GGA-PBEsol gives CoFe$_{2}$Pt$_{3}$ [P2/m] a density of states within about 0.2 eV of the Fermi level of 0.848 states/eV per atom, a spin polarisation near the Fermi level of -53.24 %, a shear modulus (Hill average) of 109.8 GPa, a Young's modulus (Hill average) of 285.1 GPa, a largest spin moment on one atom of 2.941 μB and a Poisson's ratio (Hill average) of 0.298.

r²SCAN gives Te substituting for S (site 2 of 2) in a sheet of ZrS2I2 (1 in 12) a substitution energy of 0.80 eV.

GGA-PBEsol gives In2CuAu3Sn3 [P3m1] a density of states within about 0.4 eV of the Fermi level of 0.347 states/eV per atom.

GGA-PBEsol gives niobium-site molybdenum in N$_{3}$NbTa$_{2}$ [P$\bar{6}$] (1/6 substitution) a substitution energy of 2.28 eV.